Compound  Symmetry  System  Method  Remark  Result
Be  P63/mmc  neutral C interstitial, 36-atom cell  DFT-PBE  -  density of states within about 0.4 eV of the Fermi level 0.139 states/eV per atom
InSn  Pm-3m, cubic  -  DFT-r2SCAN  doubtful  density of states within about 0.4 eV of the Fermi level 0.531 states/eV per atom; energy of mixing from In and Sn in the Im-3m structure 6.618 meV/atom
ScOs2  P63/mmc  Mg substituting for Sc, 1 in 12  DFT-PBEsol  -  density of states within about 0.4 eV of the Fermi level 0.886 states/eV per atom
TaNbSe<sub>2</sub>Te<sub>2</sub>  P-6m2, hexagonal  vanadium replacing Nb, 1 in 4  DFT-PBE  -  density of states within about 0.4 eV of the Fermi level 0.679 states/eV per atom; spin polarisation near the Fermi level -10.33 %; net spin moment of the cell 3.153 μB; largest spin moment on one atom 1.725 μB
Ga<sub>2</sub>NP  P3m1, trigonal  point defect Si<sub>Ga</sub> (next to 1 N), 5.56% Si  WC  -  density of states within about 0.4 eV of the Fermi level 0.061 states/eV per atom
rock-salt SnP  -  -  revPBE  -  density of states within about 0.4 eV of the Fermi level 0.331 states/eV per atom
CSi<sub>3</sub>  P2/m, monoclinic  -  revTPSS  -  density of states within about 0.4 eV of the Fermi level 0.162 states/eV per atom
NiCuAl  P3m1, trigonal  neutral point defect V<sub>Ni</sub>, 27-atom cell  DFT-PBE  -  density of states within about 0.4 eV of the Fermi level 0.569 states/eV per atom
HfZrVN3  P3m1  -  DFT-PBEsol  doubtful  density of states within about 0.4 eV of the Fermi level 0.515 states/eV per atom
LiAgAu<sub>2</sub>  F222, orthorhombic  -  WC  -  density of states within about 0.4 eV of the Fermi level 0.247 states/eV per atom
LaLuRh6B4  P6/mmm, #191  -  DFT-r2SCAN  -  density of states within about 0.4 eV of the Fermi level 0.350 states/eV per atom; energy of mixing from LaRh3B2 and LuRh3B2 in the P6/mmm structure 9.936 meV/atom
CrAlB<sub>3</sub>  Cm, monoclinic  -  DFT-PBEsol  -  density of states within about 0.4 eV of the Fermi level 0.248 states/eV per atom